First-principles data

r2SCAN + SOC predicts that electrons in KNaNdTaO5 (P4/nmm) has a Seebeck coefficient S at T = 900 K and doping concentration 1e+18 cm⁻³ of -626 μV/K, a Seebeck coefficient S at T = 900 K and doping concentration 1e+19 cm⁻³ of -428 μV/K, a Seebeck coefficient S at T = 900 K and doping concentration 1e+20 cm⁻³ of -234 μV/K and a Seebeck coefficient S at T = 900 K and doping concentration 1e+21 cm⁻³ of -74 μV/K.